compound  case  functional  remark  photon energy at which the O K-edge absorption cross section first reaches 0.25 Mb [eV]  O K-edge absorption centroid position in the 528–548 eV window [eV]  photon energy of the 1st of 2 absorption maxima at the oxygen K edge [eV]  O K-edge NEXAFS peak energy (2nd peak out of 2) [eV]
low-density amorphous InGaZnO4 (4.75 g/cm³)  O atom (of a hydroxyl; neighbours Ga at 1.92 Å (which has 4 O), In at 2.15 Å (5 O); H at 0.973 Å; 0.97 Å from the defect) at interstitial H (charge +1; as a hydroxyl; nearest metals Ga at 2.6 Å, In at 2.8 Å, Ga at 2.9 Å, Zn at 3.0 Å and Zn at 3.4 Å), broadening of 1 eV, energy axis shifted so the ZnO peak matches experiment  r²SCAN with a full core hole  such values missed their lab check; a learned potential made the glass  534.02  539.30  536.7  544.8